Calculated properties

Q: What does rVV10 give for a neutral vacancy on the Se sublattice in Nb2 Pt3 S8 Se2 (#164) (45-atom supercell, elemental reference states)?
A: The defect formation energy is 1.11 eV.

Q: What does GGA-PBEsol give for Ga2 Hf1 Nb2(100) (#127) (thickness t = 10.5 Å)?
A: The work function is 4.02 eV.

Task: estimate the GGA-PBEsol result for a (001) surface slab of Mg1 Pt1 Sc1 (approximately 8 Å thick, indexed in the ordered unit cell, with Hf on the outermost Sc sites).
Answer: mean distance to the nearest neighbour 2.623 Å, height between the outermost atoms 6.476 Å and distance from a replaced site to the nearest atom of the rest of the film 2.575 Å

Task: estimate the r²SCAN result for Ca7ZnRu2O12 (R32).
Answer: volume 12.5 Å³/atom